formula  theory  remark  result
Co(0001) with a quarter monolayer of C  RPBE  the added element's arrangement is assumed  d-band centre of top-layer Co relative to the Fermi level -1.45 eV
pseudomorphic Co overlayer on Cu(100) at 1 ML coverage  DFT-PBEsol  the added element's arrangement is assumed  d-band centre of top-layer Co relative to the Fermi level -1.38 eV
W(110) surface alloy with 25 at.% Co in the outermost layer  DFT-PBEsol  the added element's arrangement is assumed  d-band centre of top-layer Co relative to the Fermi level -1.20 eV; d-band centre of top-layer W relative to the Fermi level -0.06 eV